| Crystal | Theory | Remark | Total-energy difference, adatom at the base of the step minus adatom on the terrace [eV] |
|---|---|---|---|
| single Pd adatom at a close-packed step on Pd(100) | r2SCAN+rVV10 | the slab's magnetism may be an artefact | -0.368 |
| lone aluminum adatom at a B step on Al(111) whose edge has zinc in every second site | r2SCAN+rVV10 | the adatom is metastable, as it's lower once it enters or rearranges the surface; the added element's arrangement is assumed | -0.666 |
| isolated Ni adatom on Ag(111) at an A step (square microfacet) | r2SCAN+rVV10 | functionals disagree on its spin | -0.701 |
| isolated Cu adatom on Zn(0001) at an A step (square microfacet) | RPBE | the adatom is metastable, as it's lower once it enters or rearranges the surface | -0.969 |
| single niobium adatom at a close-packed step of Ni(100) | RPBE | the adatom is metastable, as it's lower once it enters or rearranges the surface | -0.539 |
| isolated Mg adatom on Ru(0001) at an A step (square microfacet) | PBEsol | - | -0.809 |
| a single Rh adatom at a close-packed step of Nb(110) | r2SCAN+rVV10 | the program warned about an electronic state; the slab's magnetism may be an artefact | -0.618 |
| single rhodium adatom at a close-packed step of Pt(100) | r2SCAN+rVV10 | functionals disagree on its spin | -0.215 |
| isolated Ti(ads) at step B (triangular microfacet) of Cu(111) | RPBE | - | -0.771 |
| single antimony adatom at a close-packed step of Ta(110) | RPBE | - | -0.614 |
| isolated Au(ads) at step B (triangular microfacet) of Co(0001) | RPBE | - | -0.347 |
| single silver adatom at a close-packed step of Au(100) | PBEsol | - | -0.215 |